LDA predicts that C3NH5Br [P-1, no. 2] (remark: doubtful) has a mean electron effective mass of 2.42 m_e.
r2SCAN predicts that a (100) slab of In2AlAs3 [C2, no. 5] (t_film = 12.6 Å) has an electron affinity of 4.0 eV.
HSE06 gives a substitutional Si impurity at the Bi site (site 2 of 3) in nevskite (BiSe) [P-3m1, no. 164] (x_Si = 5.56%) a calculated gap between filled and empty levels of 0.000 eV.
PET-OMAD-S (machine-learned potential) predicts that a substitutional Cd impurity at the Ca site (6-fold site) in Ca5Ir3O12 [P-62m, no. 189] (1-in-10 replacement) has a substitution energy of 4.4 eV.
r2SCAN-L gives a substitutional Bi impurity at the Se site in a sheet of ordered In0.5Ga0.5Se0.5Te0.5 (1-in-9 replacement) (remark: doubtful) a work function of 5.5 eV.
WC predicts that a (100) slab of LiAg3Cl4 [I-42m, no. 121] (t_film = 5.8 Å) has an electron affinity of 4.4 eV.
LDA gives W substituting for Zr in ZrSe3 [P21/m] (1 in 12) (remark: doubtful: it includes the strain energy of another functional's geometry) a substitution energy of 3.1 eV.
r2SCAN predicts that SnSi4Ge4C [Cm, no. 8] has a formation energy of 0.2 eV/atom.
HISS predicts that a film, in (0001) orientation, of NbNi3 (roughly 13 Å in thickness, outermost Nb sites occupied by Ta) has a work function of 5.1 eV.
PBEsol gives Sc2ZnN [Cmcm, no. 63] a volume of 15 Å³/atom.
r2SCAN predicts that the (110) surface of Ti5Ru [P4/mmm] (6.4 Å film) has a density of states within about 0.2 eV of the Fermi level of 1.334 states/eV per atom.
PET-OMat-S+D3(BJ) (machine-learned potential) gives ordered Mg0.2Cd0.8S [I-4m2, no. 119] a shear modulus (Hill average) of 16.68 GPa, a Young's modulus (Hill average) of 45.68 GPa, an elastic constant C11 of 86.62 GPa, an elastic constant C12 of 36.90 GPa, an elastic constant C13 of 52.03 GPa and an elastic constant C33 of 68.52 GPa.
HSE03 predicts that the (110) surface of BaPt2Sb2 [C2/m] (19.1 Å film) has a work function of 3.8 eV.
HSEsol+SOC predicts that a film, in (001) orientation, of MgScNi (~8 Å thick, indexed on the ordered crystal's axes, outermost Mg replaced by Zn) has a calculated band gap of 0.0 eV.
optPBE-vdW predicts that a (100) slab of CaRhCoP2 [I-4m2, no. 119] (t_film = 5.8 Å) (remark: doubtful: it includes the strain energy of another functional's geometry) has a surface energy of 1.3 J/m2.
SevenNet-0 (machine-learned potential) predicts that a (110) slab of VN [I41md, no. 109] (t_film = 7.5 Å) has a surface energy of 2.2 J/m2.
PBEsol gives a substitutional Al impurity at the Fe site (site 1 of 2) in Fe4CoNi15 [P4/mmm, no. 123] (x_Al = 25%) a density of states within about 0.4 eV of the Fermi level of 0.944 states/eV per atom, a spin polarisation near the Fermi level of -57.85 %, a net spin moment of the cell of 18.75 μB and a largest spin moment on one atom of 2.870 μB.
vdW-DF3-opt2 predicts that Ag3Cu [R-3m, no. 166] (remark: doubtful: it includes the strain energy of another functional's geometry) has a formation energy of 0.1 eV/atom.
LDA predicts that Ni substituting for Pt in a sheet of PtPdTe3S (1 in 4) (remark: doubtful) has a work function of 4.6 eV.
PBEsol predicts that MgRuRhSi [F-43m] has a formation energy of -0.6 eV/atom.
HSE06 gives a (010) slab of Ba3Mg2As4 [C2/m, no. 12] (t_film = 9.1 Å) an electron affinity of 2.5 eV.
PBEsol predicts that CaScIn6 [P4/mmm, no. 123] has a density of states within about 0.4 eV of the Fermi level of 0.475 states/eV per atom.
HSE06 gives a (100) slab of InGa5N6 [C2, no. 5] (t_film = 14.6 Å) a surface energy of 1.8 J/m2.
r2SCAN+D3(BJ)-ATM+SOC gives Ag4Au4Al [Cm, no. 8] (remark: doubtful: it includes the strain energy of another functional's geometry) a formation energy of -0.1 eV/atom.